Simulation summary

- FePtGa2 [P21]: r²SCAN bulk modulus B 147 GPa
- SrPbTe2 [R-3m]: r²SCAN+rVV10 bulk modulus B 40 GPa
- Ca4Sb2Te [I-42d, no. 122]: r²SCAN+rVV10 bulk modulus B 42 GPa
- CuNb16Ge4C8Se8 [R3m, no. 160]: r²SCAN bulk modulus B 100 GPa
- RhIr3P2 [I41md]: r²SCAN bulk modulus B 288 GPa
- Pd3Th [P6_3/mmc, no. 194]: r²SCAN bulk modulus B 147 GPa
- Nb4Sc4Ba7RbO24 [P-4m2, no. 115]: r²SCAN bulk modulus B 157 GPa
- Sc7HfV7O32C [Fmm2, no. 42]: r²SCAN bulk modulus B 165 GPa
- Cd14SiTe16 [I-42m, no. 121]: r²SCAN+rVV10 bulk modulus B 35 GPa
- La3Ca2N4 [C2/m, no. 12]: r²SCAN bulk modulus B 82 GPa
- FeKO2 [C2/c, no. 15]: r²SCAN+U bulk modulus B 25 GPa
- Al14Zr4Ba4Te [P4/mmm, no. 123]: r²SCAN bulk modulus B 50 GPa